compound; space group; method; result
KBiCu2S3; P-1; r2SCAN; "nearest neighbours (Cu–S) 2.25 Å; nearest neighbours (Bi–S) 2.58 Å; nearest neighbours (K–S) 3.17 Å"
Pd2VSe6; C2/m, #12; r2SCAN+rVV10; "mean Bader basin volume (Pd) 15.4 Å³; mean Bader basin volume (V) 10.3 Å³; mean Bader basin volume (Se) 23.8 Å³"
Pt12AlSn3; P4/mmm, #123; r2SCAN; volume 16 Å³ per atom
RhIr3Al4; I4/mmm, #139; r2SCAN; "plasma frequency 4.37 eV; rms Fermi velocity 5.99 ×10⁵ m/s; resistivity times mean free path 21.1 ×10⁻¹⁶ Ω m²; lowest plasma frequency 4.26 eV; highest plasma frequency 4.42 eV; resistivity times mean free path along best axis 19.1 ×10⁻¹⁶ Ω m²"
Mn3Co; Cmcm, #63; r2SCAN; "electrons per atom (filled shells, Mn 3d) 5.6; band centre from the Fermi level (filled shells, Mn 3d) -3.16 eV; electrons per atom (filled shells, Co 3d) 7.9; band centre from the Fermi level (filled shells, Co 3d) -2.16 eV"
Pd16B3; C2/c; r2SCAN; "electrons per atom (filled shells, Pd 4d) 9.3; band centre from the Fermi level (filled shells, Pd 4d) -2.59 eV; electrons per atom (filled shells, B 2p) 2.2; band centre from the Fermi level (filled shells, B 2p) -5.02 eV"
Hf2Pt9Cu; P4/mmm, #123; r2SCAN; "quadrupole coupling size (Cu) 4.83 MHz; highest NQR line (Cu) 2.41 MHz"
HfNbZn6; P4/mmm, #123; r2SCAN; "width of hyperbolic range 0.00 eV; mean interband ε2 from 800 to 2500 nm 26"